DFT results

- ordered ZnS0.4Se0.4Te0.2 (space group R3m, rhombohedral): Stillinger-Weber (force field) (remark: without LO-TO splitting) highest optical phonon frequency at Γ 446 cm^-1
- BrPZn2 (space group P3m1, trigonal): PET-MAD-S 1.6+D3(BJ) (machine-learned potential) (remark: without LO-TO splitting) highest optical phonon frequency at Γ 372 cm^-1
- palladium platinum telluride (PdPtTe2) (space group R3m, rhombohedral): PET-MAD-S 1.6 (machine-learned potential) (remark: without LO-TO splitting) highest optical phonon frequency at Γ 191 cm^-1
- hafnium tin sulfide (HfSnS4) (space group Imma, orthorhombic): PET-OMAD-S (machine-learned potential) (remark: without LO-TO splitting) highest optical phonon frequency at Γ 328 cm^-1